Computed values

Crystal & Symmetry & Case & Theory & Remark & Surface energy γ [J/m^2] & observed \\
\hline
hexagonal AuGaSc & P6$_3$mc, #186 & (11$\bar{2}$0) face, 8.9 Å thin film & DFT-r2SCAN & doubtful: it includes the strain energy of another functional's geometry & 1.5 & - \\
cotunnite-type zirconia & - & (001) face, 6.5 Å thin film & SevenNet-0 (machine-learned potential) & - & 0.7 & ZrO2 (monoclinic, P21/c): mean surface energy = 1.9 J/m² (surface enthalpy, derived from calorimetric data) \\
delafossite CoO$_2$Pd & - & (11$\bar{2}$0) face, 7.0 Å thin film & DFT-PBE & - & 1.6 & - \\
orthorhombic NbPS & Immm, #71 & (001) face, 6.0 Å thin film & DFT-PBE & - & 1.3 & - \\
orthorhombic FeNi$_2$Pt & Pmmm, #47 & (110) face, 4.2 Å thin film & EAM (force field) & - & 2.2 & - \\
orthorhombic Al$_4$TaTi & Amm2, #38 & (010) face, 3.9 Å thin film & PET-MAD-S 1.6 (machine-learned potential) & - & 1.9 & - \\
MgCuAl2 & Cmcm & (001) surface, 10.6 Å film & DFT-r2SCAN & doubtful: it includes the strain energy of another functional's geometry & 1.6 & - \\
Mg4ZnO5 & Immm & (010) surface, 8.4 Å film & rigid-ion Morse (force field) & - & 1.1 & - \\
orthorhombic CoCu$_3$Ni$_2$ & Pmmm, #47 & (110) face, 8.2 Å thin film & DFT-PBE & - & 1.7 & - \\
monoclinic C$_4$Hf$_2$MoZr & C2/m, #12 & (010) face, 8.1 Å thin film & DFT-PBE & - & 2.9 & - \\
trigonal CN$_2$Ti$_2$V & P$\bar{3}$m1, #164 & (10$\bar{1}$0) face, 10.4 Å thin film & PET-OMAD-S (machine-learned potential) & - & 3.1 & - \\
tetragonal GaN$_3$Sc$_2$ & I4/mmm, #139 & (001) face, 13.2 Å thin film & PET-OMAD-S+D3(BJ) (machine-learned potential) & - & 1.7 & - \\
trigonal HfN$_3$Ti$_2$ & P$\bar{3}$m1, #164 & (10$\bar{1}$0) face, 10.7 Å thin film & PET-MAD-S 1.6 (machine-learned potential) & - & 2.8 & - \\
cubic lutetium nitride & Fm$\bar{3}$m, #225 & (001) face, 7.1 Å thin film & PET-MAD-S 1.6 (machine-learned potential) & - & 1.5 & - \\
löllingite (iron diarsenide) & - & (010) face, 15.0 Å thin film & WC & doubtful: it includes the strain energy of another functional's geometry & 1.6 & - \\
Pt2Mo-type VNi2 & Immm & (001) surface, 11.3 Å film & WC & doubtful: it includes the strain energy of another functional's geometry & 3.1 & - \\